Calculated properties

cubic RuNiCoGa intermetallic (space group F-43m); DFT-LDA; calculated band gap 0.00 eV
tetragonal CuCr2S4 (copper thiochromite) (space group I4_1/amd), under biaxial strain of +1% in the (001) plane; DFT (PBEsol); density of states N(E) averaged over approximately EF ± 0.4 eV 0.437 states/eV per atom; spin polarization P close to the Fermi level 80.32 %; largest local magnetic moment (spin contribution) 2.639 μ_B; E_strained − E_unstrained 1.401 meV atom⁻¹; mean biaxial stress (tension positive) 1.510 GPa
hexagonal CuNiSn intermetallic (space group P-62m); TASK; density of states N(E) averaged over approximately EF ± 0.2 eV 0.421 states/eV per atom
orthorhombic In2GaAlN4 (indium gallium aluminum nitride) (space group Amm2), uniaxial ε_[100] = +1%, ε⊥ = 0; HSE06 hybrid DFT; average nearest-neighbour interatomic distance 1.989 Å; minimum first-shell distance around Ga 1.971 Å; longest Ga bond length in the first coordination shell 1.980 Å
tetragonal Y5AgSe8 (yttrium silver selenide) (space group I-4), strained +2.25% in shear between [001] and [100]; HSE12s; E_onset (α = 10 μm⁻¹) 2.996 eV; optical reflectivity at a wavelength of 589 nm 26.64 %; real refractive index (589 nm) 3.134; optical extinction coefficient at a wavelength of 589 nm 0.000; real refractive index (193 nm) 1.959; optical extinction coefficient at a wavelength of 193 nm 2.003
trigonal SnAs4Se7 (space group P-3m1); r²SCAN0; calculated band gap 1.07 eV
InAl2GaSb3As (space group Pm), +2% biaxial strain in the (001) plane; HSE03 (remark: doubtful: the gap is so narrow that the bands may be crossed or inverted); calculated band gap 0.13 eV
orthorhombic Ir2NbVO8 (iridium niobium vanadium oxide) (space group Pmmm); HSE06 hybrid DFT; calculated band gap 0.00 eV